Calculated properties

Formula & Space group & System & Method & Remark & Result & observed \\
\hline
Ag2NiGeS4 & I-4 & - & DFT (r2SCAN) & - & largest spin moment on one atom 1.234 μB & - \\
FeIr7 & Fm-3m & - & BEEF-vdW & not the ground state & largest spin moment on one atom 3.132 μB; Poisson's ratio (Hill average) 0.238; longitudinal speed of sound in a polycrystal 5.199 km/s; transverse speed of sound in a polycrystal 3.047 km/s; elastic Debye temperature 413.0 K & - \\
Co2GeS4 & I-42m, no. 121 & - & TM & - & largest spin moment on one atom 2.114 μB & - \\
strontium lutetium iron oxide (Sr2LuFeO6) & Fm-3m, no. 225 & - & LAK & not the ground state & largest spin moment on one atom 2.755 μB & - \\
rubidium osmium fluoride (RbOsF6) & R-3m, no. 166 & constrained to the CsOsF6 lattice & r²SCAN+D3(BJ) & - & largest spin moment on one atom 1.679 μB & - \\
K2VI3F & Immm & - & PBEsol+SOC & - & largest spin moment on one atom 2.629 μB; largest orbital moment on one atom, in size 0.032 μB & - \\
Cs2KMoBrF5 & I4mm, no. 107 & (001) plane strained biaxially by -1.5% & DFT (LDA) & - & largest spin moment on one atom 2.514 μB & - \\
potassium lanthanum iron oxide (KLa2FeO6) & R-3, no. 148 & - & PBEsol+SOC & - & largest spin moment on one atom 2.316 μB; largest orbital moment on one atom, in size 0.007 μB & - \\
strontium chromium niobium oxide (Sr2CrNbO6) & C2/m, no. 12 & 6 GPa & r²SCAN+rVV10 & not the ground state & largest spin moment on one atom 2.453 μB & - \\
barium iron zinc fluoride (BaFeZnF6) & P312, no. 149 & - & hybrid DFT (HSE06) & - & largest spin moment on one atom 3.635 μB & - \\
CrTe2 (chromium ditelluride) & Cmcm, no. 63 & - & rVV10+SOC & - & largest spin moment on one atom 2.237 μB; largest orbital moment on one atom, in size 0.032 μB & - \\
cubic MnZrF6 & Fm-3m & - & MGGAC & - & largest spin moment on one atom 4.673 μB & - \\
Ba2LaFeO6 & Fm-3m & - & r²SCANh & not the ground state & largest spin moment on one atom 2.832 μB & - \\
tungsten vanadium telluride (WVTe4) & P-6m2, no. 187 & - & PBEsol+SOC & - & largest spin moment on one atom 0.901 μB; largest orbital moment on one atom, in size 0.003 μB & - \\
Fr2MoOCl5 & I4mm & - & PBEsol+U & - & largest spin moment on one atom 0.960 μB & - \\
cobalt niobium oxide (CoNbO3) & R-3, no. 148 & - & DFT (PBEsol) & - & largest spin moment on one atom 1.844 μB & - \\
CuCd2As2O8 & P-1 & - & B3LYP & - & largest spin moment on one atom 0.713 μB & - \\
Sr2Au2NiO2Se2 & I4/mmm, no. 139 & - & MS-PBEl & doubtful & largest spin moment on one atom 1.261 μB & - \\
barium iridium nickel oxide (Ba2IrNiO6) & Fm-3m, no. 225 & - & hybrid DFT (HSE06) & - & largest spin moment on one atom 1.794 μB & - \\
Sr2MnO2Cl2 & I4/mmm, no. 139 & - & DFT (r2SCAN) & - & largest spin moment on one atom 4.213 μB & - \\
lanthanum gallium cobalt oxide (La2GaCoO6) & R-3, no. 148 & constrained to the La2InGaO6 lattice & DFT (r2SCAN) & - & largest spin moment on one atom 3.044 μB & - \\
iron gold fluoride (FeAuF6) & R-3, no. 148 & (10-10) plane strained biaxially by -1.6% & r²SCAN+rVV10 & - & largest spin moment on one atom 4.005 μB; energy relative to the unstrained cell 1.437 meV/atom; mean in-plane stress, positive in tension -1.127 GPa & - \\
manganese zinc selenide (MnZnSe2) & P-4m2, no. 115 & - & DFT (LDA) & - & largest spin moment on one atom 3.812 μB & - \\
vanadium oxide (V3O4) & I4/mmm, no. 139 & constrained to the Ti3O4 lattice & hybrid DFT (HSE06) & doubtful & largest spin moment on one atom 2.087 μB & - \\
nickel tin fluoride (NiSnF6) & R-3, no. 148 & -2% [0001] uniaxial strain & DFT (PBEsol) & - & largest spin moment on one atom 1.688 μB; energy relative to the unstrained cell 0.921 meV/atom; uniaxial stress, positive in tension -1.102 GPa & - \\
iridium cobalt nickel silicide (IrCoNi2Si2) & P4mm, no. 99 & constrained to the IrPdNi2Si2 lattice & hybrid DFT (HSE06) & - & largest spin moment on one atom 1.808 μB & - \\
KRuF6 & P312 & - & DFT (r2SCAN) & - & largest spin moment on one atom 1.843 μB & - \\
Li2CrOF5 & Cm, no. 8 & - & hybrid DFT (HSE06) & - & largest spin moment on one atom 1.038 μB & - \\
TlFeB2O6 & R-3 & - & DSH & not the ground state & largest spin moment on one atom 4.423 μB & - \\
corundum-type chromia & - & - & DFT (r2SCAN) & not the ground state & largest spin moment on one atom 2.615 μB & ordered moment = 2.76 μB (for Cr, extrapolated to 0 K) \\
Rb2V2Br5Cl & Amm2, no. 38 & - & DFT (LDA) & not the ground state & largest spin moment on one atom 2.869 μB & - \\
Fr2Mn2BrCl5 & Amm2, no. 38 & - & r²SCAN+rVV10 & not the ground state & largest spin moment on one atom 4.543 μB; energy of mixing from FrMnCl3 and FrMnBr3 in the P63/mmc structure 2.826 meV/atom & - \\